When orthorhombic Ge2Mn in #47 is calculated with r²SCAN, the largest atomic magnetic moment is 3.17 μ_B, the saturation magnetization is 0.00 T, the magnitude of the spin polarisation P at the Fermi energy is 0.00 % and the energy change from FM to the most stable non-FM ordering is -115 meV per magnetic atom.

We ran r²SCAN on the orthorhombic AgCl5Li2Na2(010) surface in #71 and found that its valence band maximum below the vacuum level is 5.8 eV.

When Au5Ge2As3 in P-1 (no spin) is calculated with r2SCAN+rVV10, the calculated band gap is 0.0 eV.

We ran r2SCAN+U on paramontroseite O2V (spin-unpolarized) and found that its heat of formation is -2.2 eV atom⁻¹. Measurements on O2V (P21/c) find a formation enthalpy of -172 kcal/mol (298 K).

When the fluorite-type AuGa2(110) surface is calculated with r²SCAN, the surface energy γ is 0.8 J/m².

When MgAuO2(NO3) in P-1 (no spin) is calculated with r2SCAN+rVV10, the heat of formation is -0.9 eV atom⁻¹.

We ran r²SCAN on orthorhombic B2K3Nb2O12Os in #46 and found that its crystallographic density D_x is 4.55 g/cm^3, its formation energy ΔE_cp relative to the most competing phases is 16 meV per atom and its energy of cohesion is 5.91 eV atom⁻¹.

When tetragonal AsBSi2 in #112 is calculated with r²SCAN, the crystallographic density D_x is 3.62 g/cm^3, the formation energy ΔE_cp relative to the most competing phases is 41 meV per atom and the total DOS at the Fermi energy is 0.04 per eV per atom.